Calculated properties

## GaAlNP (11-20) surface (space group P3m1, trigonal), 3.5 Å thick film
HSE06+D3(BJ) results
ionization energy: 6.30 eV

## RbGeBr₂I (space group P2₁/m, monoclinic), tellurium at the iodine position, 1 out of 6
HSE results
remark: doubtful: the cells may differ in a second way, such as a distortion that only some of them made, so their differences needn't come from the stated change
computed widest gap in the density of states around E_F: 1.527 eV

## Ca₅PdAg₄ (101) surface (space group P4/mmm, tetragonal), 7.1 Å thick film
HSE results
D(E) averaged from about 0.2 eV below to about 0.2 eV above E_F: 0.367 states/eV per atom

## LiLa₂FeO₆ (space group R-3, rhombohedral), copper at the iron position, 1 out of 4
GGA-PBEsol results
remark: not the ground state
total spin moment m_s of the cell: 9 Bohr magnetons
largest local magnetic moment (spin contribution): 2.225 Bohr magnetons